Simulation summary

formula & space group & case & method & remark & result \\
\hline
glassy HfAl$_{2}$O$_{5}$ & - & reaction Al-O + NH3 → Al-NH2 + H-O of one molecule with one Al-O bond, lowest identified by screening such bonds & rev-vdW-DF2 on r²SCAN+rVV10 geometries & the same calculation in r2SCAN+rVV10 missed its lab check on reaction energies; a learned potential made the glass; the search is unsure in glasses with a metal; includes a lasting rearrangement of the glass & overall reaction energy from the free gas molecule and guest-free glass to the product (negative if downhill) 0.19 eV \\
amorphous 1:3:2 indium-gallium-zinc oxide & - & O atom (bonded to 2 Ga and 1 Zn; 2.83 Å from the defect) at an O vacancy holding one H (charge -1; as H on metal; the missing O was bonded to 3 Ga; nearest metals Ga at 1.6 Å, Ga at 1.8 Å, Ga at 2.1 Å, Ga at 3.4 Å and Ga at 3.6 Å) & HSE06 on r²SCAN geometries & such values missed their lab check; a learned potential made the glass; metals trap two of the electrons, and in HSE06 such forms are almost never as stable as charge +1 & C_Q(¹⁷O) 4.95 MHz \\
bare Mo(110) surface & - & reaction Mo(NtBu)2(NMe2)2 → Mo(NtBu)2(NMe2)* + NMe2* (Mo(NtBu)2(NMe2)2 = bis(tert-butylimido)bis(dimethylamido)molybdenum) at a full inhibitor layer of bis(dimethylamino)dimethylsilane (bound by SiMe2(NMe2)2 → SiC6H17N2* + ½ H2; 2.0 per nm²), 1.54 nm² slab cell, gas phase at 10 Pa & transition-state theory on rev-vdW-DF2//r²SCAN+rVV10 & not checked against measurements; a higher saddle may lie on the way; an unconfirmed saddle; the inhibitors move aside, over an unknown barrier; with estimated vibrations & log k (base 10, k in s⁻¹) for the surface reaction from the adsorbed state at 250 °C -24.3 \\
SiFCH$_{3}$* → CH$_{3}$* + SiF* on W(110) & - & - & harmonic transition-state theory on r²SCAN+rVV10//rev-vdW-DF2 & the same calculation in rev-vdW-DF2 missed its lab check on barriers & base-10 logarithm of the forward reaction rate constant in s⁻¹ at 200 °C 9.3; base-10 logarithm of the forward reaction rate constant in s⁻¹ at 300 °C 9.9; base-10 logarithm of the forward reaction rate constant in s⁻¹ at 400 °C 10.3; log₁₀(k_−1/s⁻¹), reverse step, per site with θ = 1 for each reacting adsorbate, T = 300 °C 1.5 \\
glassy MgSiO$_{3}$ & - & reaction Mg-O + HF → Mg-F + H-O of one molecule with one Mg-O bond, at one 2.03 Å bond picked for a low transition state, with the attacked Mg bonded to 5 O, and the leaving O to 1 Si and 2 Mg at angles of 132° and 134° to the bond, in the product & r²SCAN+rVV10 & a learned potential made the glass; other bonds change too; the molecule falls apart with no barrier; the attacked bond doesn't fully break & Mg–O distance (attacked atom to leaving atom) 2.41 angstrom; distance between the attacked Mg and the F of the molecule 2.02 angstrom; separation between the incoming molecule's F and the transferred H 1.54 angstrom; internuclear distance r from the migrating H to the leaving-group O 1.00 angstrom \\
the gas-phase dissociative electron attachment e⁻ + Ir(O)H2 → IrH2 + O⁻ & - & - & ωB97M-V//ωB97X-D3(BJ) & not checked against measurements & thermochemical onset at 0 K 2.95 eV \\
MgAl2O4 spinel & Fd-3m & interstitial Cu & hybrid DFT (HSE06) & a lower state may be missing; less sure for a partly filled d or f shell; a charge may not be stable; the host's gap may be too narrow; this method missed its lab check & ε(3+/2+) − E$_{v}$ 0.27 eV; E$_{c}$ − ε(3+/2+) 6.91 eV \\
dissociation of AlHBr$_{2}$⁻ into AlBr$_{2}$ and H⁻ in the gas phase & - & - & ωB97M-V//ωB97X-D3(BJ) & not checked against measurements & E$_{diss}$ at 0 K 3.77 eV \\
substitutional nitrogen impurity (N_O) in low-density (5.24 g cm⁻³) amorphous InGaZnO$_{4}$ & - & O site originally coordinated by two Ga at 1.81 and 1.86 Å and one Zn at 2.00 Å & HSE06 (relaxed in HSE06) & a learned potential made the glass; not checked against measurements, and a related check on crystals missed; one site in one model & E$_{c}$ − ε(0/-) 0.20 eV; ε(0/-) − E$_{v}$ 2.45 eV \\
dissociative electron attachment to gas-phase Ir(SiH$_{3}$) giving SiH$_{3}$⁻ and Ir & - & - & ωB97M-V//ωB97X-D3(BJ) & not checked against measurements & thermochemical onset at 0 K 1.59 eV \\
NH$_{3}$* on CH$_{2}$CHCH$_{2}$-precovered Rh(111), 3.0 CH$_{2}$CHCH$_{2}$ nm⁻² & - & A = 1.01 nm² & optB88-vdW//rev-vdW-DF2 & the same calculation in rev-vdW-DF2 missed its lab check on clean surfaces & E$_{ads}$ (negative if bound) -0.77 eV; coverage-induced change in adsorption energy from the clean surface (positive if weaker) 0.36 eV \\
Pb2ZrTiO6 & R3m & Sn on Pb's site, on the 3a site with 9 O neighbours at a mean 2.77 Å & G₀W₀@r²SCAN + r²SCAN relaxation energies & the host's gap is unsure; not converged with the cell's size; not checked against measurements & ε(2+/0) − E$_{v}$ 1.38 eV \\
gas-phase reaction Al(CH3O)I2 → AlI2 + CH3O & - & - & RPBE//PBE0-D3(BJ) & not checked against measurements & 298 K enthalpy of reaction 385.4 kJ mol⁻¹ \\
Si$_{46}$N$_{32}$C$_{26}$H$_{28}$ model of a-SiCN:H at 21 at% H & - & reaction Si-C + H2O → Si-OH + H-C of one molecule with one Si-C bond, lowest identified by screening such bonds & rev-vdW-DF2 on r²SCAN+rVV10 geometries & the same calculation in r2SCAN+rVV10 missed its lab check on reaction energies; the glass is a bond-switching model; this glass's gap and easiest reactions may be those of defects & overall reaction energy from the free gas molecule and guest-free glass to the product (negative if downhill) -1.62 eV \\
C$_{6}$H$_{6}$(a) + O(a) → cyclo[CCHCHCHCHCH](a) + OH(a) step on the Ru(10-11) slab & - & - & harmonic transition-state theory on optB88-vdW//rev-vdW-DF2 & the same calculation in rev-vdW-DF2 missed its lab check on barriers & log10 of the forward reaction rate per site in s⁻¹ at unit coverages and 200 °C -2.2; log10 of the forward reaction rate per site in s⁻¹ at unit coverages and 300 °C 0.5; log10 of the forward reaction rate per site in s⁻¹ at unit coverages and 400 °C 2.3; log₁₀(k_−1/s⁻¹), reverse step, per site with θ = 1 for each reacting adsorbate, T = 300 °C 4.8 \\
B + La system (two neutral atoms in free space) & - & lowest electronic state found, classical scattering, repulsive part of the potential, La projectile on a stationary B target, lab-frame energy & scalar-relativistic r²SCAN & not checked against measurements & nuclear contribution to the stopping cross section at 1385 eV 525 eV Å²; nuclear contribution to the stopping cross section at 4155 eV 876 eV Å²; nuclear contribution to the stopping cross section at 13850 eV 1350 eV Å²; nuclear contribution to the stopping cross section at 41549 eV 1720 eV Å² \\
single Al vacancy at the mixed Al/Zr-terminated ZrAl(111) surface (CrB type) & - & bulk-truncated surface, most stable termination & RPBE & the same calculation in r2SCAN missed its lab check on pure metals' adatoms; uses lower magnetic states in which it wasn't relaxed; the path runs obliquely to this direction & migration energy along [10-1] 1.58 eV; E$_{a}$ of diffusion ∥ [10-1], formation energy included, stoichiometric crystal at 300 °C 2.30 eV; migration energy E$_{m}$ for motion across [10-1] 1.58 eV; activation energy for diffusion perpendicular to [10-1] (formation + migration), stoichiometric crystal at 300 °C 2.30 eV \\
rutile SnO$_{2}$ & - & Ga on the Sn site next to Ta on the Sn site, charge 0, atom: O with 1 Ta at 1.93 Å, 1 Sn at 2.08 Å and 1 Ga at 2.16 Å, 1.9 Å from the defect & r²SCAN ΔSCF & such values missed their lab check & O 1s binding energy shift with respect to the pristine bulk -0.03 eV; O 1s BE shift due to initial-state effects, relative to the perfect lattice 0.14 eV; screening contribution to the O 1s binding-energy shift with respect to the pristine crystal -0.17 eV \\
second transition state in the aqueous cleavage of the Si-O bond of Si(OH)3-OB(OH)2 (a cluster model of borosilicate glass) by F⁻ & - & 3 further explicit waters, etchant at 1 mol/L, associative path; at this point: Si-O breaks & B3LYP-D4/C-PCM & - & distance between the central Si and the leaving O 2.334 angstrom; magnitude of the imaginary vibrational frequency 115 cm⁻¹ \\
gas-phase ion-pair formation e⁻ + SnMe2Et → SnMeEt⁺ + CH3⁻ + e⁻ & - & - & ωB97M-V//ωB97X-D3(BJ) & not checked against measurements & thermochemical onset at 0 K 9.12 eV \\
monoclinic HfO$_{2}$ of space group P21/c doped with Sc at a 6.25% cation-site fraction and F at a 3.12% anion-site fraction & - & stress-free, Hf$_{30}$Sc$_{2}$O$_{62}$F$_{2}$ SQS supercell, one configuration & r²SCAN+rVV10 & - & average clamped static dielectric constant 16.9; smallest principal value of ε$_{r}$^S (static) 14.1; second-largest principal static permittivity at constant strain 17.7; highest principal static relative permittivity at constant strain 19.0 \\
amorphous HfO2 with 6.7 OH per nm² & - & dimethylbis(methylcyclopentadienyl)hafnium adsorbed on a full inhibitor layer of aniline (bound by aniline + OH* → C6H6N* + H2O; 4.2 per nm²), 1.19 nm² cell, gas at 10 Pa & transition-state theory on rev-vdW-DF2//r²SCAN+rVV10 & not checked against measurements; crowded by its periodic images; one patch of a glass that a learned potential made; with estimated vibrations & log10 of the equilibrium fractional coverage by the intact molecule at 250 °C, ignoring reactions -9.2 \\
glassy Si$_{2}$N$_{2}$O & - & reaction Si-O + NH3 → Si-NH2 + H-O of one molecule with one Si-O bond, at one 1.64 Å bond picked as typical, with the attacked Si bonded to 1 O and 3 N, and the leaving O to 2 Si at an angle of 114° to the bond, before the molecule comes & r²SCAN+rVV10 & a learned potential made the glass & net Bader charge of the silicon atom under attack 3.15 e; q$_{Bader}$(leaving O) -1.63 e \\
cubic C & #227 & Mg interstitial defect, 1E20 defects/cc, defect charge +2, free-carrier scattering off & r²SCAN + T-matrix and Boltzmann transport & this method missed its lab check on dopants that give free carriers & mean inverse phonon lifetime at 4 THz from defect-induced force-constant changes alone 1.1 ns⁻¹; mean inverse phonon lifetime at 6 THz from defect-induced force-constant changes alone 6.5 ns⁻¹; mean inverse phonon lifetime at 8 THz from defect-induced force-constant changes alone 25 ns⁻¹; mean inverse phonon lifetime at 12 THz from defect-induced force-constant changes alone 150 ns⁻¹; mean inverse phonon lifetime at 16 THz from defect-induced force-constant changes alone 190 ns⁻¹; mean inverse phonon lifetime at 24 THz from defect-induced force-constant changes alone 280 ns⁻¹ \\